Computed values

Formula & System & Method & Remark & Reaction energy (each species adsorbed separately) [eV] \\
\hline
reaction Ru(cymene)* + O* → Ru* + cyclo[C(CH(CH3)2)CH(O)CHC(CH3)CHCH]* on Ru(0001) & cymene: p-cymene & rev-vdW-DF2 & this method puts whole depositions too far uphill & 1.14 \\
the reaction MoCp2Cl2* + Si(CH3)3* → MoCp2Cl* + SiCl(CH3)3* on Mo(110) & - & rev-vdW-DF2 & this method puts whole depositions too far uphill & -1.66 \\
CHCHC* dissociation into CHC* and CH* on N-precovered Rh(111) (4.0 N/nm²) & A = 1.01 nm² & rev-vdW-DF2 & not checked against measurements & 0.27 \\
bond scission of adsorbed CH$_2$CH$_2$OH that gives CH$_2$CHOH* and H* on iridium (111) & - & rev-vdW-DF2 & not checked against measurements & -0.23 \\